First-principles data

Q: What does PBEsol on HSE06 geometries give for interstitial Ir in wurtzite GaN (P63mc) (charge 0, spin 1/2, about Cs symmetry)?
A: The total spin-up minus spin-down population of the Ga atoms is 0.06 electrons, the total spin-up minus spin-down population of the Ir atoms is 0.43 electrons and the total spin-up minus spin-down population of the N atoms is 0.51 electrons.